{"formula": "La2Cu2O5", "sg": "P42/m", "case": "Ba substituting for La, 1 in 8", "xc": "PET-OMat-S (machine-learned potential)", "ΔE_sub [eV]": 3.21}
{"formula": "Pd9CuZn2 intermetallic", "sg": "P4/mmm", "case": "Al substituting for Zn, 1 out of 8", "xc": "HSE06", "ΔE_sub [eV]": -1.31}
{"formula": "Cd3HgS3Se", "sg": "R3m", "case": "Ga substituting for Hg, 1 in 4", "xc": "r2SCAN", "ΔE_sub [eV]": -0.49}
{"formula": "CdZn3Se2Te2", "sg": "Pmm2", "case": "As substituting for Se (next to 4 Zn), 1 out of 8", "xc": "optB86b-vdW", "remark": "doubtful: it includes the strain energy of another functional's geometry", "ΔE_sub [eV]": 1.73}